Q: What does optB88-vdW give for a (11-20)-oriented surface of LaCsSTe (R3m) (4.5 Å thick film) (remark: doubtful: it includes the strain energy of another functional's geometry)?
A: The specific surface energy is 0.46 J m-2.

Task: estimate the DFT-PBEsol result for a (11-20)-oriented surface of In3AgLa2 (P3m1) (9.8 Å thick film).
Answer: specific surface energy 1.08 J m-2

Q: What does vdW-DF give for a (010)-oriented surface of Al5Zn2Sr (Immm) (14.6 Å thick film) (remark: doubtful: it includes the strain energy of another functional's geometry)?
A: The specific surface energy is 0.83 J m-2.

Task: estimate the SOGGA result for a (10-10)-oriented surface of Nb2LiNaSe4 (P-3m1) (9.1 Å thick film) (remark: doubtful: it includes the strain energy of another functional's geometry).
Answer: specific surface energy 1.24 J m-2

Q: What does DFT-PBEsol give for a (100)-oriented surface of Ni4Pd3Co (I4/mmm) (7.4 Å thick film)?
A: The specific surface energy is 2.20 J m-2.

Task: estimate the SCAN+rVV10 result for a (110)-oriented surface of Al5Co4V (P4/mmm) (7.9 Å thick film) (remark: doubtful: it includes the strain energy of another functional's geometry).
Answer: specific surface energy 2.68 J m-2

Q: What does MACE-MPA-0 (machine-learned potential) give for a (100)-oriented surface of VO2 (P-1) (9.2 Å thick film)?
A: The specific surface energy is 0.46 J m-2.

Task: estimate the DFT-PBEsol result for the (001) surface of RuAsTe (P21/c) (8.8 Å film).
Answer: specific surface energy 1.21 J m-2